DFT results

Calculations on Sr<sub>3</sub>Ca<sub>5</sub>N<sub>4</sub>F<sub>4</sub> (Cm) with r2SCAN+D3(BJ)-ATM (remark: doubtful: it includes the strain energy of another functional's geometry) yield an energy of mixing from Sr2NF and Ca2NF in the Fd-3m structure of 23.74 meV/atom.